Calculated properties

The (110) face of orthorhombic La₂Co₃ intermetallic in Cmce (6.4 Å thin film) was studied in DFT-PBEsol, where its net magnetization equals 0.34 μB per atom. The (101) face of L10 FePt in P4/mmm (6.5 Å thin film) was studied in DFT-PBEsol, where its net magnetization equals 1.68 μB per atom. Within DFT-PBEsol, the (110) face of orthorhombic MnCoPdNi intermetallic in Pmm2 (6.3 Å thin film) is found to have a net magnetization of 1.63 μB per atom. Within DFT-r2SCAN, the (11-20) face of hexagonal NbCrAlC (niobium chromium aluminum carbide) in P-6m2 (6.0 Å thin film) is found to have a net magnetization of 0.46 μB per atom. The (001) surface of Co3Cu2 in Immm (18.2 Å film) was studied in DFT (LDA), where its net magnetization equals 0.90 μB per atom. Within DFT-PBEsol, a thin film exposing the (010) face of Fe₂Co intermetallic (≈8-Å-thick layer, film plane {110} in the underlying cubic frame, outermost Fe exchanged for Mn) is found to have a net magnetization of 2.29 μB per atom. Within DFT-PBEsol, a thin film exposing the (001) face of NiAs₂ (nickel arsenide) (approximately 9 Å thick, with Fe on the outermost Ni sites) is found to have a net magnetization of 0.17 μB per atom. orthorhombic TiV₃O₈ (titanium vanadium oxide) in Immm was studied in DFT-PBE, where its net magnetization equals 0.25 μB per atom. Within DFT-HSE06, a thin film exposing the (110) face of MnZnS₂ (manganese zinc sulfide) (≈7-Å-thick layer, film plane {100} in the underlying cubic frame, outermost Mn exchanged for Ba) is found to have a net magnetization of 0.38 μB per atom. The (11-20) face of rhombohedral AgCrTe₂ (silver chromium telluride) in R3m (6.2 Å thin film) was studied in DFT-r2SCAN, where its net magnetization equals 0.75 μB per atom. A sheet of VSn2S2Se4 in C2/m (1 layer) was studied in MS2, where its net magnetization equals 0.12 μB per atom. Within DFT (LDA), the (100) face of C38-type MnAlGe (9.6 Å thin film) is found to have a net magnetization of 0.79 μB per atom. Within WC, the (110) face of B2 NiMn (12.2 Å thin film) is found to have a net magnetization of 2.18 μB per atom. Within PW91, the (0001) surface of CoIr2 in P-3m1 (19.1 Å film) is found to have a net magnetization of 0.59 μB per atom. Within PW91, a two-dimensional structure of monoclinic VSnS₄ (vanadium tin sulfide) in C2/m (1 monolayer) is found to have a net magnetization of 0.11 μB per atom. Within DFT-r2SCAN, rhombohedral MgRuO₃ (magnesium ruthenium oxide) in R3c is found to have a net magnetization of 0.40 μB per atom. TiCoGe in P31m was studied in DFT-PBE, where its net magnetization equals 0.10 μB per atom. orthorhombic Sc₂MnS₃ (scandium manganese sulfide) in Immm was studied in DFT (LDA) (remark: not the ground state), where its net magnetization equals 0.67 μB per atom. The (110) surface of B2 CoFe in Pm-3m (16.1 Å film) was studied in DFT-PBE, where its net magnetization equals 2.26 μB per atom. Within DFT-r2SCAN, the (001) surface of alpha-Sr2CrO4 in I4/mmm (19.1 Å film) is found to have a net magnetization of 0.29 μB per atom. The (110) face of tetragonal Mn₂CoNi intermetallic in P4/mmm (6.1 Å thin film) was studied in DFT-PBE, where its net magnetization equals 2.09 μB per atom. Within rev-vdW-DF2, a two-dimensional structure of 1T-CrTe₂ in P-3m1 (N = 4 layers) is found to have a net magnetization of 0.81 μB per atom. The (110) face of tetragonal FeCoO₂ (iron cobalt oxide) in P4/mmm (4.2 Å thin film) was studied in DFT-PBEsol (remark: not the ground state), where its net magnetization equals 1.74 μB per atom. Within DFT-PBEsol, the (11-20) face of hexagonal CoAg intermetallic in P-6m2 (5.3 Å thin film) is found to have a net magnetization of 0.90 μB per atom. The (10-10) face of hexagonal MnBi intermetallic in P6₃/mmc (11.0 Å thin film) was studied in DFT-PBEsol, where its net magnetization equals 1.72 μB per atom. Within DFT (LDA), orthorhombic Co₄Ni₂PtCu₅ intermetallic in Pmm2 is found to have a net magnetization of 0.64 μB per atom. The (001) face of orthorhombic Mn₂CoO₃ (manganese cobalt oxide) in Immm (13.4 Å thin film) was studied in DFT-PBE, where its net magnetization equals 1.96 μB per atom. Within DFT-PBE, the (0001) face of dhcp Co (6.1 Å thin film) is found to have a net magnetization of 1.65 μB per atom. The (100) surface of MoMn in Cmmm (7.8 Å film) was studied in DFT-PBE, where its net magnetization equals 1.00 μB per atom. The (10-10) face of trigonal CrPtTe₄ (chromium platinum telluride) in P-3m1 (13.7 Å thin film) was studied in DFT-PBEsol, where its net magnetization equals 0.44 μB per atom. Within DFT-PBE, a two-dimensional structure of WVSe₄ (tungsten vanadium selenide) is found to have a net magnetization of 0.07 μB per atom. The (0001) face of hexagonal Mn₃Sn intermetallic in P6₃/mmc (8.5 Å thin film) was studied in DFT-r2SCAN, where its net magnetization equals 2.39 μB per atom.